Calculated properties

CaPdO3 (P63mc, #186) / DFT (PBEsol) (remark: without LO-TO splitting) / highest zone-center phonon frequency 653 cm-1
Ba2SrPbSe4 (P2/m, #10), biaxially strained by +2.25% in the (001) plane, cell otherwise fixed / DFT (PBEsol) / lowest optical phonon at the zone centre (negative if imaginary) 29.64 cm⁻¹ / mean electronic relative permittivity 6.773 / long-wavelength refractive index (mean over directions) 2.603
PtS2O8 (C2/m) / HSE06+D3 / lattice constant a 9.437 Å / lattice constant b 7.059 Å / lattice constant c 4.527 Å / density 4.334 g/cm³ / mean distance to the nearest neighbour 1.512 Å / β of the conventional cell 100.3 °
Ta2InC (R3m, #160), lattice parameters set to Hf2InC values / r2SCAN meta-GGA / density of states within about 0.2 eV of the Fermi level 0.405 states/eV per atom / mean Fermi velocity 4.821 10⁵ m/s
LaPbSbO6 (P312, #149) / MACE-MPA-0+D3(BJ) (machine-learned potential) / formation energy -2.09 eV/atom
Mg5InSi (P4/mmm, #123) / SevenNet-0 (machine-learned potential) / shear modulus (Hill average) 12.39 GPa / Young's modulus (Hill average) 33.78 GPa / elastic constant C11 61.25 GPa / elastic constant C12 33.66 GPa / elastic constant C13 30.90 GPa / elastic constant C33 58.27 GPa
HfV2C2 (Immm, #71) / SevenNet-l3i5 (machine-learned potential) / volume 12.1 Å³/atom
Hg3Zn3SeS3Te2 (Cm, #8) / r2SCAN meta-GGA / volume 26.2 Å³/atom
BeZn3S4 (I-42m, #121) / r2SCAN meta-GGA / mean electron effective mass 0.24 m_e
CsTlAg2Br3Cl (P1, #1) / PET-MAD-S 1.6 (machine-learned potential) / formation energy -1.09 eV/atom
Zn2InAl3O8 (R-3m, #166) / DFT (PBEsol) / mean electron effective mass 0.30 m_e
chalcopyrite ZnGeAs2 (I-42d), +3.6% biaxial strain in the (001) plane / DFT (PBEsol) / energy relative to the unstrained cell 17.36 meV/atom / mean in-plane stress, positive in tension 3.299 GPa
TiMoGeSi3 (C2) / MS0 / density of states within about 0.2 eV of the Fermi level 0.358 states/eV per atom
Ta2NbV2N5 (P3m1, #156) / HSE06 hybrid DFT / formation energy -1.24 eV/atom
Cu2FeBr4 (I-42m, #121) / DFT (PBEsol) / density of states within about 0.4 eV of the Fermi level 0.422 states/eV per atom / shear modulus (Hill average) 10.40 GPa / Young's modulus (Hill average) 27.18 GPa / highest zone-centre vibration of the computed cell 237.8 cm⁻¹ / largest spin moment on one atom 3.237 μB / Poisson's ratio (Hill average) 0.306
ScZrTaO6 (P42nm, #102) / r2SCAN+rVV10 / calculated band gap 3.84 eV
LaGaSeS (Pm, #6) / r2SCAN meta-GGA / hole mass (harmonic mean over directions) 0.440 m_e
ZrSi3Ge4 (R3m, #160) / rSCAN (remark: doubtful: it includes the strain energy of another functional's geometry) / formation energy 0.13 eV/atom
WCo3Si4 (R3) / HSE06 hybrid DFT / calculated band gap 0.00 eV
V2Co3Ni (Cmmm, #65) / DFT-LDA / formation energy -0.24 eV/atom
Ba2GaNbO6 (Fm-3m, #225) / DFT (PBEsol) / bulk modulus 167 GPa
CuAgBr2Cl2 (C2) / r2SCAN+D3(BJ) (remark: not the ground state) / density of states within about 0.4 eV of the Fermi level 0.355 states/eV per atom / spin polarisation near the Fermi level 0.30 % / largest spin moment on one atom 0.567 μB
MgHg3ZnTe5 (R3m, #160) / r2SCAN meta-GGA (remark: without LO-TO splitting) / highest zone-center phonon frequency 265 cm-1
CsKCaBrI3 (Imm2, #44) / MACE-MPA-0 (machine-learned potential) / lowest optical phonon at the zone centre (negative if imaginary) -25.01 cm⁻¹